La2Rh2B2CN in P4mm, 1 + 1 superlattice | hybrid DFT (HSE06) | density of states N(E) averaged over approximately EF ± 0.4 eV 0.172 states/eV per atom
Hf2AuAl in I4/mmm | SOGGA | density of states N(E) averaged over approximately EF ± 0.4 eV 0.812 states/eV per atom
MgLa2CN in Cmmm, 1 + 1 superlattice | DFT (r2SCAN) | density of states N(E) averaged over approximately EF ± 0.4 eV 0.440 states/eV per atom
ordered Mg0.5Cd0.5Te in P4/mmm, superlattice with 1/1 periodicity | optB88-vdW | density of states N(E) averaged over approximately EF ± 0.4 eV 0.360 states/eV per atom
PdPtTe2 in P-3m1, superlattice with 1/1 periodicity | PBEsol+SOC | density of states N(E) averaged over approximately EF ± 0.4 eV 0.533 states/eV per atom
YPt2B2C in I4/mmm | DFT (PBEsol) | density of states N(E) averaged over approximately EF ± 0.4 eV 0.324 states/eV per atom
Cu2GeSTe2 in Imm2 | DFT (LDA) | density of states N(E) averaged over approximately EF ± 0.4 eV 0.326 states/eV per atom
MnFeIr4Co2 in Pmmm, superlattice with 1/1 periodicity | DFT (PBEsol) | density of states N(E) averaged over approximately EF ± 0.4 eV 1.212 states/eV per atom | spin polarisation near the Fermi level 21.61 % | highest spin moment of any atom 2.285 μ_B | atomic orbital magnetic moment (most magnetic element) 0.051 μ_B | modulus of rigidity (Hill average) 186.9 GPa | aggregate Young's modulus Y (VRH) 464.0 GPa
Ti6GeSb in Amm2, superlattice with 1/1 periodicity | AM05 | density of states N(E) averaged over approximately EF ± 0.4 eV 1.033 states/eV per atom
AuB2 in P6/mmm | hybrid DFT (HSE06) | density of states N(E) averaged over approximately EF ± 0.4 eV 0.235 states/eV per atom
W2RuAg in P4/mmm | v2-sregTM | density of states N(E) averaged over approximately EF ± 0.4 eV 0.642 states/eV per atom
Ba8PbGeP2 in P4/mmm, superlattice with 1/1 periodicity | HSEsol | density of states N(E) averaged over approximately EF ± 0.4 eV 0.467 states/eV per atom
BaTaO3 in Pm-3m | rSCAN | density of states N(E) averaged over approximately EF ± 0.4 eV 0.235 states/eV per atom
Ba4PbP in P4/mmm | r2SCAN+SOC | density of states N(E) averaged over approximately EF ± 0.4 eV 0.513 states/eV per atom
cubic TiAl3 | r2SCAN+SOC | density of states N(E) averaged over approximately EF ± 0.4 eV 0.525 states/eV per atom
MnIrPt2 in P4/mmm | WC (remark: not the ground state) | density of states N(E) averaged over approximately EF ± 0.4 eV 0.893 states/eV per atom | spin polarisation near the Fermi level 45.29 % | highest spin moment of any atom 3.237 μ_B | magnetocrystalline anisotropy K per atom (K > 0 for an easy axis) 1.120 meV atom⁻¹ | MAE per unit volume (positive for easy-axis anisotropy) 12.70 MJ/m³ | atomic orbital magnetic moment (most magnetic element) 0.112 μ_B